DFT results

Within r²SCAN, of the electrons alone, at long wavelengths, RbHfF5 (space group P212121) is found to have a refractive index (RI) of 1.447 and a refractive index anisotropy (Δn) of 0.004.

Li3AlF6 (space group R3) was studied in PBEsol, of the electrons alone, at long wavelengths, where its refractive index (RI) equals 1.426 and its refractive index anisotropy (Δn) equals 0.002. As measured, Li3AlF6 (Pna21) has a refractive index of 1.3714.

AlRhNbLi (space group F$\bar{4}$3m) was studied in r²SCAN, of the electrons alone, at long wavelengths, where its refractive index (RI) equals 5.000 and its refractive index anisotropy (Δn) equals 0.000.

Within r²SCAN, of the electrons alone, RhAsS (space group Pca21) is found to have a refractive index (RI) of 4.043 and a refractive index anisotropy (Δn) of 0.046.

Within r²SCAN, of the electrons alone, at long wavelengths, SrBr2 (space group Pmn21) is found to have a refractive index (RI) of 1.740 and a refractive index anisotropy (Δn) of 0.009.

KNaSiF6 (space group R3) was studied in r²SCAN, of the electrons alone, at long wavelengths, where its refractive index (RI) equals 1.341 and its refractive index anisotropy (Δn) equals 0.001.

Within HSE06, of the electrons alone, at long wavelengths, beta-BBO (barium metaborate) is found to have a refractive index (RI) of 1.607 and a refractive index anisotropy (Δn) of 0.117. Measurements on BaB2O4 (R3c) find a refractive index of 1.66 (β, single crystal) and a size of the birefringence of 0.1127 (β, at 1064 nm).

Within HSE06, of the electrons alone, at long wavelengths, Ca2Nb2O7 (space group Cc) is found to have a refractive index (RI) of 2.098 and a refractive index anisotropy (Δn) of 0.016. In the lab, Ca2Nb2O7 (P21) shows a refractive index of 2.16 (single crystal, middle principal value).